| Compound | Symmetry | System | Theory | Remark | Result |
|---|---|---|---|---|---|
| gaseous SiH3(Me-amd) | - | Me-amd: N,N'-dimethylacetamidinato | PBE0-D3(BJ) | - | dipole moment 3.12 D; HOMO energy -6.31 eV; calculated HOMO-LUMO gap 5.96 eV; zero-point energy 412.2 kJ/mol; standard entropy at 298 K 409 J/(mol K); harmonic wavenumber of the strongest infrared band 1726 cm-1 |
| the reaction CH3CH2C(O)CHCHC* → CH3CHC(O)CHCHC* + H* on Rh(211) | - | - | optB88-vdW//rev-vdW-DF2 | the same calculation in rev-vdW-DF2 missed its lab check | activation barrier from the adsorbed reactant 0.59 eV |
| Hf0.5Zr0.5O2:La (Pca2₁, 6.25% cation-site substitution, 1.56% of O sites vacant for charge balance) | - | (001) film, +2% biaxial strain, one Hf15Zr15La2O63 SQS | r2SCAN+rVV10 | - | density 7.873 g/cm³; effective polar phonon frequency 274 cm-1 |
| amorphous InGaZnO4 | - | O atom (bonded to 1 In and 2 Ga at 1.89 to 2.13 Å), defect-free, quenched sample 6 | r2SCAN with semicore states | such values missed their lab check; a learned potential made the glass | quadrupole coupling C_Q of ¹⁷O -4.02 MHz |
| I atom transfer from adsorbed AlBr2I to the Al-terminated Al3Ta(110) surface, leaving AlBr2* | - | - | r2SCAN+rVV10//rev-vdW-DF2 | this method puts whole depositions too far uphill | reaction energy (each species adsorbed separately) 0.33 eV |
| bare Mo(110) | - | reaction AlMe3 → AlMe2* + Me* (AlMe3 = trimethylaluminium), 1.12 nm² cell, gas at 10 Pa | transition-state theory on optB88-vdW//r2SCAN+rVV10 | r2SCAN+rVV10 missed its lab check on sticking probabilities; a lower path may exist; a lower, reacted state exists | log10 of the net rate per site in s⁻¹, ignoring competing reactions (150 °C) 4.5; log10 of the net rate per site in s⁻¹, ignoring competing reactions (250 °C) 4.4; log10 of the net rate per site in s⁻¹, ignoring competing reactions (350 °C) 3.7; log10 of the net rate per site in s⁻¹, ignoring competing reactions (450 °C) 1.4 |
| reaction Hacac* → acac* + H* on Al-terminated θ-CuAl2(001) | - | Hacac: acetylacetone (enol), acac: acetylacetonate | harmonic transition-state theory on r2SCAN+rVV10//rev-vdW-DF2 | the same calculation in rev-vdW-DF2 missed its lab check on barriers; the surface itself rearranges | log10 of the backward rate constant in s⁻¹ (300 °C, per site at unit coverages) 3.5 |
| Zr–O bond cleavage in ZrF3-OZr(OH)3 (a cluster model of ZrO2) by HF in aqueous solution | - | 3 extra explicit H2O, [etchant] = 1 M, incoming ligand coordinates to the metal first | PBE0-D3(BJ)/SMD//B3LYP-D4 | this method missed its lab check; includes the metal's uptake of water; the metal may hold too few waters; forms with a further bridge, which can be much lower, were left out | Gibbs energy of the reactant complex relative to the separated reactants (25 °C) -69.8 kJ/mol; Gibbs energy of the first transition state relative to the separated reactants (Zr-F forms and H transfer, 25 °C) -37.8 kJ/mol; Gibbs energy of the intermediate relative to the separated reactants (with the bond whole and a new group other than water on the metal, 25 °C) -115.7 kJ/mol; Gibbs energy of the second transition state relative to the separated reactants (Zr-O breaks, 25 °C) -65.7 kJ/mol; Gibbs energy of the product complex relative to the separated reactants (25 °C) -76.8 kJ/mol |
| a-HfO2 with a surface OH coverage of 6.7 per nm² | - | reaction O-H* + HfCpCl3 → O-HfCl3* + CpH (HfCpCl3 = trichloro(cyclopentadienyl)hafnium) at a full inhibitor layer of bis(dimethylamino)dimethylsilane (bound by SiMe2(NMe2)2 + H* → SiC4H12N* + C2H7N; 1.7 per nm²), less one molecule per cell,, 1.19 nm² surface unit cell, gas-phase pressure of 10 Pa | transition-state theory on ωB97M-V//r2SCAN+rVV10 | not checked against measurements; a higher saddle may lie on the way; an unconfirmed saddle; one patch of a glass that a learned potential made; other bonds change too; with estimated vibrations | Arrhenius activation energy of the reaction from the adsorbed state (250 °C) 0.38 eV; log10 of the rate constant of the reaction from the adsorbed state in s⁻¹ (250 °C) 9.4; log10 of the reaction probability per collision (250 °C) 0.0 |
| single gas-phase pair of neutral Sn and W atoms | - | most stable electronic state found, E = 0 for the dissociated atoms | scalar-relativistic MP2 | not checked against measurements | interaction energy (0.45 Å apart) 5633.7 eV; interaction energy (1 Å apart) 280.2 eV |
| SiHClI⁻ formation by electron attachment to gas-phase SiHClI2 with loss of a neutral iodine atom | - | - | ωB97M-V//ωB97X-D3(BJ) | not checked against measurements | thermochemical threshold energy at 0 K 0.34 eV |
| organosilicate glass (SiCOH) with two methyl groups to three Si (modelled as Si27C18O45H54) | - | reaction Si-CH3 + H2S → Si-SH + CH4 of one molecule with one Si-CH3 bond, at one 1.85 Å bond picked as typical, with the attacked Si bonded to 3 O and 1 C, and the leaving C to 3 H and 1 Si at angles of 108°, 112° and 113° to the bond, in the product | r2SCAN+rVV10 | the glass is a bond-switching model | Bader charge of the attacked Si 3.14 e; Bader charge of the molecule's S -0.72 e |
| Mg/Ge co-substituted wurtzite GaN with cation-site fractions of 16.7% Mg and 16.7% Ge | - | 0 GPa, Ga32Mg8Ge8N48 quasirandom supercell, single configuration | r2SCAN+rVV10 | - | density 5.548 g/cm³; effective polar phonon frequency (perpendicular to c) 544 cm-1; effective polar phonon frequency (along c) 524 cm-1 |
| Ta2N | P-31m | Cu migration by the vacancy mechanism, on Ta's site, paired with a vacancy of Ta | DFT-r2SCAN | not checked against measurements; activation energies built on it missed their lab check | migration barrier (within the (001) plane) 3.28 eV; upper bound on the migration barrier (in all three dimensions) 3.48 eV; top of the highest hop in which the guest moves (above the lowest guest-vacancy pair) 3.15 eV |
| the reaction Ru(dmbd)(CO)2* → Ru(CO)2* + dmbd* on Ru(10-15) | - | dmbd: 2,3-dimethylbutadiene | harmonic transition-state theory on RPBE//rev-vdW-DF2 | - | log10 of the backward rate constant in s⁻¹ (300 °C, per site at unit coverages) 3.9 |
| gas-phase dissociative electron attachment e⁻ + MoCp(NH2)2 → Mo(NH2)2⁻ + Cp | - | - | PBE0-D3(BJ)//ωB97X-D3(BJ) | not checked against measurements; a ground state's spin is unsure | thermochemical threshold energy at 0 K 3.04 eV |
| interstitial H in amorphous In-Ga-Zn oxide (In:Ga:Zn = 5:1:6) | - | mean over sites | HSE06 + transition-state theory with r2SCAN prefactors | a learned potential made the glass; not checked against measurements; only 8 of 28 sites gave a value; in r2SCAN it would probably ionise first at some sites; a larger cell would probably lower r2SCAN's barrier at most sites | log10 of the lowest-barrier hop's rate per second (charge -1, from H on metal to a hydroxyl, at 100 °C) -2.4; log10 of the lowest-barrier hop's rate per second (charge -1, from H on metal to a hydroxyl, at 250 °C) 2.0; log10 of the lowest-barrier hop's rate per second (charge -1, from H on metal to a hydroxyl, at 400 °C) 4.6 |
| zinc-blende BN | - | arsenic atom occupying a nitrogen lattice site, charge state +2 | DFT-r2SCAN | rough, as its electronic state depends on the k-points | displacement of As from the lattice site 0.09 Å |
| Al(N(CH3)2)2(MeCp) adsorbed on Al/Sc-terminated Al3Sc(111) | - | - | detailed balance with unit sticking on r2SCAN+rVV10//rev-vdW-DF2 | the same calculation in rev-vdW-DF2 missed its lab check on binding energies | log10 of the desorption rate constant in s⁻¹ (200 °C) -2.2; log10 of the desorption rate constant in s⁻¹ (300 °C) 1.9; log10 of the desorption rate constant in s⁻¹ (400 °C) 4.6 |
| 4H-SiC | - | interstitial hydrogen paired with a phosphorus atom occupying a silicon lattice site, 4H polytype, charge +1, spin 1/2, on the hexagonal site of Si, about C3v symmetry, nucleus: C with 1 P at 1.77 Å and 3 Si at 1.92 to 1.93 Å, 1.77 Å from the atom with the most spin, mean of 3 alike | r2SCAN on HSE06 geometries | this charge is never the stable one; in a test radical the isotropic part was over 25% off the all-electron value | isotropic ¹³C hyperfine coupling a 20.7 MHz; axial ¹³C hyperfine coupling b (A∥ = a + 2b) 5.06 MHz |
| SiH3SiHSiH3(ads) on TaSi2(10-12) with Si termination | - | - | RPBE//rev-vdW-DF2 | the same calculation in rev-vdW-DF2 missed its lab check; an adsorbate has partly split; some starts fell apart, so it may be short-lived | formation energy (against SiH4(g) and H2(g)) -0.20 eV |
| Si | Fd-3m, No. 227 | periodically ordered alloy containing 1 B_Si per 8 Si lattice sites, neutral Si7B supercell, space group P-43m | DFT-r2SCAN | - | mean lattice constant a (of the host's cell) 5.241 Å; volume change per B atom (from the pure host) -17.1 Å³ |
| two-dimensional MoS2 monolayer | - | one impact of a neutral 25 eV Ar atom, incidence along the surface normal, impact parameters of 1.44 Å and 1.89 Å with respect to two first-layer S atoms, surface temperature 0 K, depth counted downward from the top host atom | r2SCAN molecular dynamics | one trajectory, not a mean | depth of the projectile (at 1.2 fs) -3.42 Å; depth of the projectile (at 7.1 fs) -2.77 Å; depth of the projectile (at 13.1 fs) -2.12 Å; depth of the projectile (at 19.2 fs) -1.48 Å; depth of the projectile (at 26.3 fs) -0.84 Å; depth of the projectile (at 38.3 fs) -0.12 Å |
| amorphous oxide of Ga and Zn in the atomic ratio 2:1 | - | Ga atom (bonded to 4 O; 3.31 Å from the defect) at an O vacancy holding one H (charge -1; as H on metal; the missing O was bonded to 3 Ga; nearest metals Ga at 1.9 Å, Ga at 1.9 Å, Ga at 2.3 Å, Zn at 3.2 Å and Ga at 3.3 Å) | DFT-r2SCAN | such values missed their lab check; a learned potential made the glass; metals trap two of the electrons, and in HSE06 such forms are almost never as stable as charge +1 | quadrupole coupling C_Q of ⁷¹Ga -13.0 MHz; field-gradient asymmetry η 0.42 |
| amorphous AlN with one added Sn atom | - | in charge state +4, EF = (E_VBM + E_CBM)/2, averaged over the most favourable site per cell | DFT-r2SCAN | not checked against measurements; a learned potential made the glass | solution energy (against bulk Sn) 5.21 eV; solution energy (against a free Sn atom) 2.08 eV |
| amorphous In-Ga-Zn oxide (In:Ga:Zn = 3:1:1) | - | In atom (bonded to 6 O; 3.24 Å from the defect) at an O vacancy holding one H (charge +1; as H on metal; the missing O was bonded to 3 In; nearest metals In at 2.0 Å, In at 2.1 Å, In at 2.2 Å, In at 3.2 Å and Ga at 3.6 Å) | DFT-r2SCAN | such values missed their lab check, which had only other elements; a learned potential made the glass | quadrupole coupling C_Q of ¹¹⁵In 209 MHz; field-gradient asymmetry η 0.38 |
| OH-terminated amorphous SiO2 (4.1 OH/nm²) | - | reaction O-H* + AlCl3 → O-AlCl2* + HCl (first ligand exchange), A = 1.45 nm² per surface cell | HSE06-D3(BJ)//r2SCAN+rVV10 | not checked against measurements; one patch of a glass that a learned potential made | adsorption energy before reaction (negative if bound) -1.93 eV; reaction energy (from the separated reactants to the separated products) -0.93 eV; reaction energy (from the separated reactants to the separated products, at the best site found) -1.36 eV; reaction energy (from the separated reactants to the adsorbed products, before desorption) -1.22 eV; desorption energy of the gaseous product 0.29 eV |
| rutile TiO2 | P4_2/mnm, No. 136 | interstitial nitrogen, chemical potentials referenced to the elemental phases | DFT-HSE06 | a lower state may be missing; not checked against measurements | formation energy with Fermi level in mid gap 3.18 eV; most stable charge with Fermi level in mid gap 3 e; formation energy with Fermi level at valence band top (charge +3) -1.93 eV; formation energy with Fermi level at valence band top (charge -1) 6.76 eV; formation energy with Fermi level at valence band top (charge -3) 12.39 eV |
| the gas-phase dissociative ionization e⁻ + MoMeF2 → MoF2 + CH3⁺ + 2 e⁻ | - | - | r2SCAN-D4//ωB97X-D3(BJ) | not checked against measurements | thermochemical threshold energy at 0 K 12.67 eV |
| gaseous TiCl3(NEtMe) | - | name: trichloro(ethylmethylamido)titanium | binary-encounter-Bethe (BEB) theory on Hartree-Fock orbitals with an ωB97M-V threshold | not checked against measurements; Hartree-Fock's electronic state may differ from DFT's | total electron-impact ionization cross section at 70 eV 21.4 Å²; total electron-impact ionization cross section at 100 eV 21.0 Å²; total electron-impact ionization cross section at 200 eV 16.7 Å²; total electron-impact ionization cross section at 500 eV 9.81 Å²; total electron-impact ionization cross section at 1000 eV 5.95 Å² |
| (10-10) surface of AlN with one NH2 group bonded to each outermost aluminum and one hydrogen atom to each outermost nitrogen | - | band of the scissor of NH2 bonded to Al (6 modes per cell) at the reacting site before the step N-H* + HfCl4 → N-HfCl3* + HCl, in-plane cell area of 0.9 nm² | HSE06-D3(BJ) | - | harmonic wavenumber (intensity-weighted mean) 1568 cm-1 |
| α-Al2O3 | R-3c | Cr on Al's site, net spin 2 μB at charge +1 and 3 μB at charge 0 | DFT-HSE06 | - | transition level above valence band (+1/0) 1.49 eV; transition level below conduction band (+1/0) 6.62 eV |